Ba$_6$Ga$_2$NF in Fm$\bar{3}$m, No. 225 by r2SCAN+rVV10 => reflectivity for light of wavelength 450 nm 35 %, reflectivity for light of wavelength 550 nm 38 %, reflectivity for light of wavelength 633 nm 39 %, reflectivity for light of wavelength 650 nm 40 %
Co-Ga compound Co$_3$Ga in P6$_3$/mmc, No. 194 by r²SCAN => reflectivity for light of wavelength 450 nm 57 %, reflectivity for light of wavelength 550 nm 64 %, reflectivity for light of wavelength 633 nm 67 %, reflectivity for light of wavelength 650 nm 68 %